Formula; Symmetry; System; Functional; Remark; Result
a-GaZnO (Ga:Zn = 2:1); -; "Ga atom (with a share of the trapped electrons; neighbours O at 1.86, 1.95 and 2.01 Å; nearest metal Zn at 2.42 Å; 1.7 Å from the defect) at an O vacancy with one H 2.3 Å away (charge -1; as H on metal; the missing O was bonded to 2 Ga and 1 Zn; the metals nearest to the vacant site are Zn at 1.2 Å, Ga at 1.7 Å, Ga at 2.5 Å, Ga at 3.0 Å and Ga at 3.1 Å)"; HSE06 ΔSCF on r2SCAN geometries; "not checked against measurements; a learned potential made the glass; metals trap two of the electrons; without the cell's charged background, about 0.2 eV higher per unit of positive charge"; core-level Ga 2p binding-energy shift (relative to its element's mean in the defect-free film) -0.68 eV
Sn(NMe2)4 adsorbed on fluorinated rutile SnO2(110), with 4.7 terminal F and 4.7 bridging F per nm²; -; adsorbed as the whole molecule, 0.78 per square nanometre; rev-vdW-DF2//r2SCAN+rVV10; "not checked against measurements; its spin isn't that in which it was relaxed; the gap nearly closes, so it's sensitive to the cell and method; depends on the slab's thickness; at best metastable, as a reacted form is lower in r2SCAN+rVV10"; adsorption energy (negative if bound) -2.10 eV
reaction Ir(C2H4)2(acac)* → Ir(CH3C(O)CC(CH3)O)(C2H4)2* + H* on Ir(111) precovered with 5.6 CO per nm²; -; 1.61 nm² cell, acac: acetylacetonate; r2SCAN+rVV10//rev-vdW-DF2; "the same calculation in rev-vdW-DF2 missed its lab check on clean surfaces' barriers; the barrier may be too high, as the path starts above the reactants' lowest state; it binds differently on the clean surface"; energy of the transition state less that on the clean surface, both relative to the gas 0.97 eV
a-InGaO (In:Ga = 1:1); -; "O atom (bonded to 3 Ga; 3.95 Å from the defect) at interstitial H (charge +1; as a hydroxyl; nearest metals Ga at 2.4 Å, Ga at 2.4 Å, In at 2.8 Å, In at 2.9 Å and Ga at 3.0 Å)"; r²SCAN; "not checked against measurements; a learned potential made the glass; includes a lasting rearrangement of the glass; without the cell's charged background, about 0.2 eV higher per unit of positive charge; with the core hole its sign may differ"; "initial-state O 1s binding-energy shift (relative to its element's mean in the defect-free film) -0.21 eV; initial-state O 1s binding-energy shift (relative to the same atom without the defect) 0.15 eV"
reaction cyclo[C(CH3)CHCCHCH]* → cyclo[C(CH2)CHCCHCH]* + H* on Al-terminated D023-ZrAl3(110); -; -; harmonic transition-state theory on RPBE//rev-vdW-DF2; -; "log10 of the forward rate constant in s⁻¹ (200 °C) -0.1; log10 of the forward rate constant in s⁻¹ (300 °C) 2.0; log10 of the forward rate constant in s⁻¹ (400 °C) 3.5; log10 of the backward rate constant in s⁻¹ (300 °C, per site at unit coverages) 8.1"
4H-SiC; -; scandium-titanium pair (Sc(Si)–Ti(Si)), 4H polytype, charge -1, on the Si site with 4 C at 1.88 to 1.89 Å, atom: C with 2 Si at 1.81 to 1.82 Å, 1 Ti at 1.92 Å and 1 Sc at 2.10 Å, 1.9 Å from the defect; r2SCAN ΔSCF; such values missed their lab check; "core-level C 1s binding-energy shift (relative to the same site in the perfect crystal) -1.59 eV; core-level C 1s binding-energy shift (relative to the mean over C's sites in the perfect crystal) -1.62 eV; initial-state part of the C 1s shift (relative to the same site in the perfect crystal) -1.33 eV; final-state (screening) part of the C 1s shift (relative to the same site in the perfect crystal) -0.26 eV"
monoclinic HfO2; P21/c; C on O's site next to Si on Hf's site, charge -1, spin 1/2, on the O site with 4 Hf at a mean 2.20 Å, about C1 symmetry, nucleus: Si with 3 O at 1.66 to 1.74 Å and 1 C at 1.85 Å, part of the defect, 1.85 Å from the atom with the most spin; HSE; "this charge is never the stable one; the isotropic part lacks core polarization"; "isotropic ²⁹Si hyperfine coupling a 47.3 MHz; axial ²⁹Si hyperfine coupling b (A∥ = a + 2b) -1.45 MHz"
rutile TiO2; P42/mnm; Ni on Ti's site, charge -2, spin 1, about D2h symmetry, nucleus: Ti with 6 O at 1.87 to 2.01 Å, 2.9 Å from the atom with the most spin, mean of 2 alike; DD-PBE0 on HSE06 geometries; hardly checked against measurements for such a metal; "isotropic ⁴⁷Ti hyperfine coupling a 0.35 MHz; axial ⁴⁷Ti hyperfine coupling b (A∥ = a + 2b) -0.16 MHz"
gas-phase abstraction SiH(N(CH3)2)3 + H → SiH(N(CH2)(CH3))(N(CH3)2)2 + H2; -; -; ωB97X-D3(BJ); -; "activation entropy at 298 K and 1 bar (from separated reactants, doublet path) -89.5 J/(mol K); zero-point contribution to the activation enthalpy (from separated reactants, doublet path) -5.4 kJ/mol"
MoOCl3* dissociation to MoOCl2* + Cl* over Si-precovered, Si-terminated Mo3Si(110) (17.7 adatoms/nm²); -; 1.35 nm² of surface per periodic cell; harmonic transition-state theory on rev-vdW-DF2; "this method missed its lab check on clean surfaces' barriers; the surface itself rearranges; the layer rearranges into a higher form than its reference, and a lower one may exist; the search may have missed a lower arrangement of the layer; only an estimate, as no saddle converged"; "log10 of the backward rate constant in s⁻¹ (300 °C, per site at unit coverages) 7.2; log10 of the reaction probability per collision from the gas (300 °C) 0.0"
the reaction H2O2* → 2 OH* on Rh(111) precovered with 1.9 (EtCp) per nm²; -; 1.57 nm² cell; harmonic transition-state theory on optB88-vdW//rev-vdW-DF2; the same calculation in rev-vdW-DF2 missed its lab check on clean surfaces' barriers; "log10 of the forward rate constant in s⁻¹ (200 °C) 13.0; log10 of the forward rate constant in s⁻¹ (300 °C) 13.1; log10 of the forward rate constant in s⁻¹ (400 °C) 13.1; log10 of the backward rate constant in s⁻¹ (300 °C, per site at unit coverages) -11.2"
elementary step NH2(ads) + O(ads) → NH(ads) + OH(ads) on tetragonal MoSi2(110) (Mo/Si termination); -; -; RPBE//rev-vdW-DF2; not checked against measurements; reaction energy (each species adsorbed separately) 0.16 eV
clean (10-10) face of GaN; -; "reaction NH2N(CH3)2(g) → NH2* + N(CH3)2* (dissociative adsorption; NH2 goes to the N atom and N(CH3)2 to the Ga atom) at two top atoms that face each other across a trough (bare Ga and bare N), cell cross-section 1.32 nm² parallel to the surface"; r2SCAN+rVV10; this method missed its lab check on barriers; "activation barrier (from the adsorbed state) 2.56 eV; transition-state energy (relative to the separated reactants) 0.24 eV; reverse barrier 1.83 eV"
amorphous gallium zinc oxide (1:2 Ga:Zn) with one O replaced by F; -; threefold O site in the pristine host, with Ga at 1.77 Å and Zn at 1.90 and 1.96 Å; HSE06 (relaxed in HSE06); "a learned potential made the glass; not checked against measurements; one site in one model; the ion has left its site, so it's more like an interstitial near a neutral vacancy"; transition level below conduction band (+1/-1) -0.41 eV
antipolar Pbca phase of Hf0.5Zr0.5O2 with La substituted on 12.5% of the cation sites and 3.12% of the O sites vacant for charge compensation; -; εxx = εyy = +2% referred to the polar phase's (111) plane, this phase's own lowest-energy orientation, one SQS realization, Hf14Zr14La4O62; GGA-PBEsol; "not checked against measurements; the polar phase is strongly distorted"; energy relative to the polar Pca21 film 0.5 meV per formula unit
a-InGaZnO4 (6.9 OH/nm²); -; "band of the bend of OH bonded to In and Zn (the lower in wavenumber of 2 such; one mode per cell) at the reacting site before the step O-H* + O-SiH2(NEt2)* → (O)2SiH2* + HNEt2 (earlier: SiH2(NEt2)2 binds at O-H and loses NEt2 as HNEt2), cell covering 1.2 square nanometres"; rev-vdW-DF2; "such values missed their lab check in r2SCAN+rVV10; one small patch, and a learned potential made the glass; less sure, as it couples to atoms that were held"; harmonic wavenumber 671 cm-1